DFT results

We ran PBEsol on the band of the symmetric Si-C stretch of CH3 bonded to Si (mixed with the symmetric Si-O stretch of O bonded to two Si; one mode per cell) at the reacting site after the step O-H* + SiMe3(NMe2) → O-SiMe3* + HNMe2 on OH-terminated Si(111) (one OH per surface Si atom) (1.2 nm² per periodic cell) (remark: an idealized termination; the product may have lower forms) and found that its harmonic normal-mode frequency is 636 cm-1.
When the Mg–B complex (Mg_{Al}–B_{Al}) in wurtzite aluminium nitride [P6_3mc, hexagonal] (charge +1, Cs symmetry, local vibrational mode: the 2nd highest of 2) is calculated with RPBE at r2SCAN's lattice (remark: may lie within the host's longitudinal optical band), the mode frequency (harmonic) is 943 cm-1.
When the band of the torsion of CH3 bonded to three Mo (one mode per cell) at the reacting site after the step OMe* → O* + CH3* (earlier: OMe is adsorbed alone) on Mo(110) (clean) (1.1 nm² per periodic cell) is calculated with rev-vdW-DF2 (remark: such values missed their lab check in r2SCAN+rVV10; the product may have lower forms), the harmonic normal-mode frequency is 417 cm-1.
We ran r2SCAN+rVV10 on the band of the O-H stretch of hydrogen-bonded OH bonded to two La (one mode per cell) at the reacting site before the step O-H* + MoO2Cl2 → O-MoO2Cl* + HCl on hydroxylated hexagonal La2O3(0001) at a coverage of 10.0 OH per nm² (1.2 nm² per periodic cell) (remark: such values missed their lab check in r2SCAN+rVV10; one of several forms of this termination) and found that its harmonic normal-mode frequency is 3675 cm-1 and its harmonic wavenumber with deuterium substituted for hydrogen is 2674 cm-1.
When the band of the bend of OH bonded to Ga and In (the higher in wavenumber of 2 such; one mode per cell) at the reacting site before the step O-H* + HfCl4 → O-HfCl3* + HCl on a-InGaZnO4 terminated by OH at an areal density of 6.9 nm⁻² (1.2 nm² per periodic cell) is calculated with r2SCAN+rVV10 (remark: such values missed their lab check in r2SCAN+rVV10; one small patch, and a learned potential made the glass), the harmonic normal-mode frequency is 1052 cm-1 and the harmonic wavenumber with deuterium substituted for hydrogen is 778 cm-1.
We ran rev-vdW-DF2 on the band of the umbrella of CH3 bonded to Al (one mode per cell) at the reacting site before the step AlMe2* → AlMe* + Me* (earlier: AlMe3 monomer dissociates at its bond to Me) on bare Ru(0001) (1.0 nm² cell) (remark: such values missed their lab check in r2SCAN+rVV10; one Me had left the Al atom beforehand, which the equation doesn't show; other bonds also changed, which the equation doesn't show) and found that its harmonic normal-mode frequency is 1154 cm-1.
We ran r2SCAN+rVV10 on the band of the antisymmetric Hf-O stretch of OH bonded to two Hf (3 modes per cell) at the reacting site before the step O-H* + (O)2HfCl2* → (O)3HfCl* + HCl (earlier: HfCl4 binds at O-H and loses Cl as HCl, then the grafted group loses Cl as HCl to another O-H; one surface proton had also moved) on HfO2(001) (monoclinic, hydroxylated, 7.6 bridging OH/nm²) (1.1 nm² per periodic cell) (remark: such values missed their lab check in r2SCAN+rVV10; less sure, as it couples to atoms that were held) and found that its intensity-weighted mean harmonic frequency is 540 cm-1 and its harmonic wavenumber with deuterium substituted for hydrogen is 500 cm-1.
We ran rev-vdW-DF2 on the band of the N-H stretch of weakly hydrogen-bonded NH bonded to three Ga (one mode per cell) at the reacting site after the step N-H* + SiMe3(NMe2) → N-SiMe3* + HNMe2 on GaN(10-10) with NH2 and H coadsorbed one per site on all first-layer Ga and N atoms respectively (1.0 nm² per periodic cell) (remark: the product may have lower forms) and found that its harmonic normal-mode frequency is 3294 cm-1.
When the H–O complex (H_{i}–O_{P}) in zinc-blende gallium monophosphide (charge +2, Cs symmetry, local vibrational mode: the 3rd highest of 4, a bend or wag of H across its bond to O) is calculated with PBEsol at r2SCAN's lattice, the ω_harm (64-site cell, 1 k-point) is 601 cm-1.
We ran PBEsol on the band of the O-H stretch of hydrogen-bonded OH bonded to Si (one mode per cell) at the reacting site after the step O-HfCl3* + H2S → O-HfCl2(SH)* + HCl (earlier: HfCl4 binds at O-H and loses Cl as HCl) on low-cristobalite SiO2(101) (single-silanol coverage: 4.9 nm⁻²) (1.6 nm² per periodic cell) (remark: such values missed their lab check in r2SCAN+rVV10; the product may have lower forms) and found that its harmonic normal-mode frequency is 3173 cm-1.
We ran HSE06 at r2SCAN's lattice on the vacancy–Al complex (V_{Zn}–Al_{Zn}) in ZnTe (zinc telluride) [F-43m, cubic] (charge -1, Cs symmetry, local vibrational mode: the 2nd highest of 3) and found that its ω_harm (64-site cell, 1 k-point) is 298 cm-1.
We ran HSE06 at r2SCAN's lattice on the O–Si complex (O_{i}–Si_{Hf}) in ordered Hf0.5Zr0.5O2 [Pc, monoclinic] (polar orthorhombic phase, Hf and Zr in alternate (001) planes, charge -2, at a 3-fold site of O, C1 symmetry, local vibrational mode: the 3rd highest of 3 found about its light atoms, mostly of atoms other than the defect's O and Si) (remark: its lab check passed, but had no case like this; may lie within the host's longitudinal optical band) and found that its mode frequency (harmonic) is 821 cm-1.
When the band of the rock of CH3 bonded to N (the 3rd highest in wavenumber of 3 such; 6 modes per cell) at the reacting site after the step O-H* + Hf(NMe2)4 → O-Hf(NMe2)3* + HNMe2 on β-Si3N4(0001) (OH: 6.0 nm⁻², NH: 6.0 nm⁻²) (1.5 nm² per periodic cell) is calculated with PBEsol (remark: such values missed their lab check in r2SCAN+rVV10; the product may have lower forms), the intensity-weighted mean harmonic frequency is 1037 cm-1.
We ran r2SCAN+rVV10 on the band of the symmetric C-H stretch of CH3 bonded to Si (3 modes per cell) at the reacting site before the step O-SiMe3* + Al2Me6 → O-Al2Me5* + SiMe4 (earlier: SiMe3(NMe2) binds at O-H and loses NMe2 as HNMe2) on hydroxylated α-Al2O3(0001) slab bearing 15.3 bridging OH per square nanometer of surface (1.4 nm² per periodic cell) (remark: such values missed their lab check in r2SCAN+rVV10) and found that its intensity-weighted mean harmonic frequency is 2998 cm-1, its anharmonic wavenumber ν̃_anh (Morse approximation) is 2870 cm-1 and its harmonic wavenumber with deuterium substituted for hydrogen is 2154 cm-1.
We ran r2SCAN on Si on Ge's site next to Si on Ge's site in α-quartz GeO2 [P3121] (charge 0, C1 symmetry, local vibrational mode: the 6th highest of 16) (remark: its lab check passed, but had no case like this; may lie within the host's longitudinal optical band) and found that its mode frequency (harmonic) is 1015 cm-1 and its harmonic frequency with ³⁰Si replacing ²⁸Si at both Si sites of the defect is 1009 cm-1.
We ran r2SCAN+rVV10 on the band of the symmetric Rh-O stretch of O bonded to C and three Rh (mixed with the motion of the slab's own bonds; skeletal bend at Rh bonded to O and 9 Rh; one mode per cell) at the reacting site before the step OMe* → O* + CH3* (earlier: OMe is adsorbed alone) on Rh(111) (clean) (1.0 nm² per periodic cell) (remark: such values missed their lab check in r2SCAN+rVV10) and found that its harmonic normal-mode frequency is 326 cm-1 and its harmonic wavenumber with deuterium substituted for hydrogen is 312 cm-1.
We ran PBEsol on the band of the bend of CH bonded to two C and Ru (mixed with the bend of CH bonded to two C; the 2nd highest in wavenumber of 6 such; one mode per cell) at the reacting site after the step RuCp2 → Ru(C5H5)* + C5H5* on Al(111) (clean) (1.1 nm² per periodic cell) (remark: such values missed their lab check in r2SCAN+rVV10; the product may have lower forms) and found that its harmonic normal-mode frequency is 1221 cm-1.
When the vacancy–C complex (V_{As}–C_{As}) in zinc-blende gallium monoarsenide (charge +2, Cs symmetry, local vibrational mode: the 3rd highest of 3, mainly a stretch of Ga-C) is calculated with PBEsol at r2SCAN's lattice, the ω_harm (64-site cell, 1 k-point) is 490 cm-1.
When the H–La complex (H_{i}–La_{Ca}) in fluorite calcium difluoride (charge 0, C4v symmetry, local vibrational mode: the highest of 2, mainly a stretch of La-H) is calculated with RPBE at r2SCAN's lattice, the mode frequency (harmonic) is 1096 cm-1.
We ran PBEsol at r2SCAN's lattice on Al on Y's site next to Al on Y's site in cubic Y2O3 [Ia-3] (charge 0, C1 symmetry, local vibrational mode: the highest of 3, mainly a stretch of O-Al) (remark: its lab check passed, but had no case like this; the structure may be metastable in r2SCAN) and found that its mode frequency (harmonic) is 631 cm-1.
When the Ge–C complex (Ge_{Ga}–C_{O}) in monoclinic gallium sesquioxide (charge 0, at a 3-fold site of O and a 4-fold site of Ga, C1 symmetry, local vibrational mode: the highest of 2, mainly a stretch of Ge-C) is calculated with PBEsol at r2SCAN's lattice (remark: its lab check passed, but had no case like this), the mode frequency (harmonic) is 885 cm-1.
When the band of the antisymmetric Hf-Cl stretch of Cl bonded to Hf (one mode per cell) at the reacting site after the step S-H* + HfCl4 → S-HfCl3* + HCl on (110) face of zinc-blende ZnS covered with one H2S per outermost zinc atom, with one in three molecules dissociated into SH and H (1.2 nm² per periodic cell) is calculated with r2SCAN+rVV10 (remark: the product may have lower forms), the harmonic normal-mode frequency is 343 cm-1 and the harmonic wavenumber with deuterium substituted for hydrogen is 343 cm-1.
We ran HSE06 on the H–vacancy complex (H_{i}–V_{Mo}) in 2H-moly disulfide (2H polytype, at the measured lattice, charge -3, Cs symmetry, local vibrational mode: the highest of 3, mainly a stretch of S-H) (remark: the structure may be metastable in r2SCAN) and found that its mode frequency (harmonic) is 2601 cm-1.
We ran HSE06 at r2SCAN's lattice on the Ca–C complex (Ca_{Zr}–C_{O}) in monoclinic zirconium(IV) oxide (charge +4, at a 3-fold site of O, C1 symmetry, local vibrational mode: the 2nd highest of 4) (remark: its lab check passed, but had no case like this) and found that its mode frequency (harmonic) is 1501 cm-1.
When C on As's site next to Te on As's site in CuAu-I ordered InGaAs2 [P-4m2] (In and Ga in alternate (001) planes (the real alloy is mostly random), charge 0, Cs symmetry, local vibrational mode: the 2nd highest of 3, mainly a stretch of Ga-C) is calculated with r2SCAN, the mode frequency (harmonic) is 543 cm-1, the ω_harm (64-site cell, 1 k-point) is 548 cm-1 and the ω_harm (¹²C → ¹³C at the defect's C) is 523 cm-1.